DFT results

formula; system; functional; remark; result
Q³ α-cristobalite SiO2(101) surface (4.9 SiOH nm⁻²); "band of the symmetric Si-C stretch of CH3 bonded to Si (mixed with the Si-N stretch of N bonded to two C and Si; one mode per cell) at the reacting site after the step O-H* + SiMe2(NMe2)2 → O-SiMe2(NMe2)* + HNMe2, 1.6 nm² per periodic cell"; r2SCAN+rVV10; "such values missed their lab check in r2SCAN+rVV10; the product may have lower forms; less sure, as it couples to atoms that were held"; "harmonic vibrational wavenumber ν̃ 588 cm-1; ω_harm (D in place of H) 530 cm-1"
clean Si(001)-(2×1) surface; "band of the Ge-Si stretch of SiH bonded to two Cl and Ge (mixed with the motion of the slab's own bonds; one mode per cell) at the reacting site after the step SiH2Cl2(g) → SiHCl2* + H* (at the two atoms of one dimer (bare Si and bare Ge)), 2.4 nm² per periodic cell"; rev-vdW-DF2; the product may have lower forms; harmonic vibrational wavenumber ν̃ 345 cm-1